Formula & Symmetry & Functional & Result \\
\hline
tetragonal MgIn2Te4 (magnesium indium telluride) & P-42m & BLYP & elastic constant C13 13.89 GPa; elastic constant C33 28.71 GPa; elastic constant C44 14.83 GPa; Poisson's ratio (Hill average) 0.254; longitudinal speed of sound in a polycrystal 2.812 km/s; transverse speed of sound in a polycrystal 1.616 km/s \\
tetragonal LaMn2Si2 & I4/mmm & DFT-PBEsol & lowest optical phonon at the zone centre (negative if imaginary) 152.8 cm⁻¹ \\
orthorhombic HfTaNiSi3 & Amm2 & DFT-PBEsol & elastic Debye temperature 389.8 K \\
RuAu & Fddd & optB86b-vdW & density of states within about 0.4 eV of the Fermi level 1.080 states/eV per atom \\